crystal, space group, system, method, remark, result
Al0.25Ga0.75N/GaN(0001) with the Al0.25Ga0.75N coherently strained to the substrate, -, Ga atom (bonded to 4 N at 1.95 to 1.96 Å; 3.4 Å from the defect's centre; 4.2 Å into the Al0.25Ga0.75N from the interface at the Ga face (0001) of GaN) (the lower in binding energy of 2 such) at interstitial H (charge +1; 5.3 Å into the Al0.25Ga0.75N from the interface at the Ga face (0001) of GaN) in a stack, PBEsol ΔSCF on HSE06 geometries, atoms' shifts narrowly missed their lab check; one small model of the interface; the alloy is an ordered stand-in; includes this model's interface dipole, "ΔEB(Ga 2p) with respect to the mean EB inside the GaN without the defect 0.40 eV; initial-state contribution to the Ga 2p core-level shift relative to the mean line position inside defect-free GaN 0.35 eV; Ga 2p CLS, final-state term (zero at the mean line inside defect-free GaN) 0.05 eV"
CuAu-I ordered In0.5Ga0.5As, "P-4m2, No. 115", "Pd dopant on a Ga site (Pd_Ga), In and Ga in alternate (001) planes (the real alloy is mostly random), charge -1, atom: Ga with 4 As at 2.42 to 2.49 Å, 4.3 Å from the defect", r2SCAN ΔSCF, "such values missed their lab check, which had only other elements; one k-point can split like atoms by about 0.3 eV", Ga 2p XPS chemical shift relative to the defect-free host -0.40 eV; Ga 2p initial-state CLS vs. defect-free bulk -0.35 eV; ΔEB(Ga 2p) due to final-state effects (vs. the pristine host) -0.05 eV
a-SiO2 on a-InGaZnO4 (model 2), -, Ga atom (bonded to 5 O at 1.85 to 2.13 Å; 2.7 Å from the defect's centre; 4.3 Å into the amorphous InGaZnO4 from the interface) at an O vacancy with added F (charge +1; 1.9 Å into the amorphous InGaZnO4 from the interface) in a stack, HSE06 ΔSCF, atoms' shifts narrowly missed their lab check; one small model of the interface, EB − ⟨EB⟩ for Ga 2p (average taken inside the amorphous InGaZnO4 without the defect) 0.78 eV
amorphous InGaZnO_x (In/Ga/Zn molar ratio 2/3/1), -, "Ga atom (neighbours O at 1.84, 1.86 and 1.93 Å; H at 1.58 Å; nearest metal In at 2.90 Å; 1.58 Å from the defect) at an O vacancy with one H 6.0 Å away (charge -1; as H on metal; the missing O was bonded to 1 In and 2 Ga; the metals nearest to the vacant site are In at 2.0 Å, Zn at 2.3 Å, Ga at 2.5 Å, Ga at 3.0 Å and In at 3.1 Å)", LAK ΔSCF on r2SCAN geometries, "not checked against measurements; a learned potential made the glass; it may ionize in a larger cell; metals trap two of the electrons, and in HSE06 such forms are almost never as stable as charge +1; without the cell's charged background, about 0.2 eV higher per unit of positive charge", ΔEB(Ga 2p) with respect to the pristine-film Ga average 0.15 eV
Al0.25Ga0.75As/GaAs(001) with the Al0.25Ga0.75As coherently strained to the substrate, -, Ga atom (bonded to 4 As at 2.44 to 2.49 Å; 2.5 Å from the defect's centre; 6.3 Å into the Al0.25Ga0.75As from the interface) at interstitial H (charge -1; 4.8 Å into the Al0.25Ga0.75As from the interface) in a stack, PBEsol ΔSCF on HSE06 geometries, atoms' shifts narrowly missed their lab check; one small model of the interface; the alloy is an ordered stand-in; includes this model's interface dipole, "ΔEB(Ga 2p) with respect to the mean EB inside the GaAs without the defect -0.27 eV; initial-state contribution to the Ga 2p core-level shift relative to the mean line position inside defect-free GaAs -0.33 eV; Ga 2p CLS, final-state term (zero at the mean line inside defect-free GaAs) 0.06 eV"
amorphous InGaZnO_x (In/Ga/Zn molar ratio 1/4/1), -, "Ga atom (neighbours O at 1.77, 1.80 and 1.82 Å; nearest metal Zn at 3.12 Å; 2.39 Å from the defect) at an O vacancy (charge +2; the missing O was bonded to 1 In, 1 Ga and 1 Zn; nearest metals Ga at 2.4 Å, Zn at 2.6 Å, In at 2.6 Å, Ga at 2.8 Å and Ga at 2.9 Å)", HSE06 ΔSCF on r2SCAN geometries, "not checked against measurements; a learned potential made the glass; without the cell's charged background, about 0.2 eV higher per unit of positive charge", ΔEB(Ga 2p) with respect to the pristine-film Ga average 1.49 eV
amorphous In-Ga oxide (In:Ga = 1:1), -, "Ga atom (with a share of the trapped electrons; neighbours O at 1.88, 1.95 and 1.99 Å; nearest metal Ga at 2.55 Å; 1.69 Å from the defect) at an O vacancy (charge 0; the missing O was bonded to 1 In and 2 Ga; nearest metals Ga at 1.5 Å, Ga at 1.7 Å, In at 2.3 Å, In at 3.5 Å and In at 3.6 Å)", r2SCAN ΔSCF, not checked against measurements; a learned potential made the glass, ΔEB(Ga 2p) with respect to the pristine-film Ga average -0.46 eV
amorphous In-Ga mixed oxide with a molar In-to-Ga ratio of 1:2, -, "Ga atom (neighbours O at 1.79, 1.87, 1.99 and 2.24 Å; H at 1.63 Å; nearest metal Ga at 2.80 Å; 1.63 Å from the defect) at an O vacancy holding one H (charge +1; as H on metal; the missing O was bonded to 3 Ga; nearest metals Ga at 1.7 Å, Ga at 1.9 Å, Ga at 2.2 Å, In at 3.2 Å and Ga at 3.7 Å)", LAK ΔSCF on r2SCAN geometries, "not checked against measurements; a learned potential made the glass; includes a lasting rearrangement of the glass; without the cell's charged background, about 0.2 eV higher per unit of positive charge", ΔEB(Ga 2p) with respect to the pristine-film Ga average 0.16 eV
amorphous In-Ga-Zn oxide (In:Ga:Zn = 1:3:2), -, "Ga atom (with a share of the trapped electrons; neighbours O at 1.85, 2.01 and 2.08 Å; nearest metal Zn at 2.57 Å; 1.59 Å from the defect) at an O vacancy with one H 2.1 Å away (charge -1; as H on metal; the missing O was bonded to 1 In, 1 Ga and 1 Zn; the metals nearest to the vacant site are Zn at 1.5 Å, Ga at 1.6 Å, In at 2.4 Å, Ga at 3.1 Å and Zn at 3.3 Å)", r2SCAN ΔSCF, "not checked against measurements; a learned potential made the glass; the structure isn't a minimum in HSE06; metals trap two of the electrons, and in HSE06 such forms are almost never as stable as charge +1; without the cell's charged background, about 0.2 eV higher per unit of positive charge", ΔEB(Ga 2p) with respect to the pristine-film Ga average -0.49 eV
sapphire (Al2O3), -, "complex formed by a Ga dopant on an Al site and a Hf dopant on an Al site (Ga_Al–Hf_Al), charge +1, atom: Ga with 6 O at 1.88 to 2.11 Å, part of the defect", HSE06 ΔSCF on r2SCAN geometries, "such values missed their lab check, which had only other elements", Ga 2p BE shift referenced to the gallium-on-aluminum defect with charge 0 0.59 eV
amorphous InGaZnO_x (In/Ga/Zn molar ratio 3/1/2), -, "Ga atom (with a share of the trapped electrons; neighbours O at 1.87, 1.88 and 1.91 Å; nearest metal In at 2.73 Å; 2.6 Å from the defect) at interstitial H (charge -1; as a hydroxyl; nearest metals Ga at 2.6 Å, In at 2.7 Å, In at 2.7 Å, Zn at 2.8 Å and Zn at 2.8 Å)", HSE06 ΔSCF on r2SCAN geometries, "not checked against measurements; a learned potential made the glass; metals trap two of the electrons, and in HSE06 such forms are almost never as stable as charge +1; includes a lasting rearrangement of the glass; without the cell's charged background, about 0.2 eV higher per unit of positive charge", ΔEB(Ga 2p) with respect to the pristine-film Ga average -0.22 eV
amorphous In-Ga mixed oxide with a molar In-to-Ga ratio of 1:5, -, "Ga atom (neighbours O at 1.82, 1.84 and 1.87 Å; H at 1.58 Å; nearest metal Ga at 3.02 Å; 1.58 Å from the defect) at an O vacancy holding one H (charge +1; as H on metal; the missing O was bonded to 3 Ga; nearest metals Ga at 1.5 Å, Ga at 1.9 Å, Ga at 3.4 Å, Ga at 3.6 Å and Ga at 3.6 Å)", LAK ΔSCF on r2SCAN geometries, "not checked against measurements; a learned potential made the glass; includes a lasting rearrangement of the glass; without the cell's charged background, about 0.2 eV higher per unit of positive charge", ΔEB(Ga 2p) with respect to the pristine-film Ga average 0.26 eV
amorphous Ga2O3, -, "Ga atom (with a share of the trapped electrons; neighbours O at 1.87, 1.96 and 2.02 Å; nearest metal Ga at 2.53 Å; 5.79 Å from the defect) at interstitial H (charge -1; as a hydroxyl; nearest metals Ga at 2.5 Å, Ga at 2.5 Å, Ga at 2.7 Å, Ga at 2.9 Å and Ga at 3.1 Å)", r2SCAN ΔSCF, "not checked against measurements; a learned potential made the glass; metals trap two of the electrons; without the cell's charged background, about 0.2 eV higher per unit of positive charge", ΔEB(Ga 2p) with respect to the pristine-film Ga average -0.62 eV
amorphous In-Ga mixed oxide with a molar In-to-Ga ratio of 2:1, -, "Ga atom (neighbours O at 1.83, 1.86, 1.86, 2.02 and 2.34 Å; nearest metal In at 3.11 Å; 3.08 Å from the defect) at interstitial H (charge +1; as a hydroxyl; nearest metals Ga at 2.4 Å, In at 2.6 Å, Ga at 2.8 Å, Ga at 2.9 Å and In at 3.0 Å)", HSE06 ΔSCF on r2SCAN geometries, "not checked against measurements; a learned potential made the glass; without the cell's charged background, about 0.2 eV higher per unit of positive charge", ΔEB(Ga 2p) with respect to the pristine-film Ga average 0.22 eV
wurtzite AlN, -, "complex formed by a Ga dopant on an Al site and a Si dopant on an Al site (Ga_Al–Si_Al), charge -1, atom: Ga with 4 N at 2.08 to 2.62 Å, part of the defect", PBEsol ΔSCF on r2SCAN geometries, "such values missed their lab check, which had only other elements", Ga 2p BE shift referenced to the gallium-on-aluminum defect with charge 0 -1.40 eV
amorphous Ga-Zn mixed oxide with a molar Ga-to-Zn ratio of 5:1, -, "Ga atom (with a share of the trapped electrons; neighbours O at 1.89, 1.90 and 1.94 Å; nearest metal Ga at 2.49 Å; 1.51 Å from the defect) at an O vacancy (charge 0; the missing O was bonded to 3 Ga; nearest metals Ga at 1.5 Å, Ga at 1.5 Å, Ga at 2.4 Å, Ga at 2.9 Å and Ga at 3.3 Å)", HSE06 ΔSCF on r2SCAN geometries, not checked against measurements; a learned potential made the glass, ΔEB(Ga 2p) with respect to the pristine-film Ga average -0.80 eV